First-principles data

According to HSE06, ordered Rb2Zn0.5Cd0.5Si0.5Sn0.5 (space group No. 8) has a theoretical minimum vertical band gap of 0.838 eV.

According to HSE06, CsNa2As (space group R-3m) has a theoretical minimum vertical band gap of 0.648 eV and a reciprocal of the direction-averaged inverse hole effective mass of 0.312 mₑ.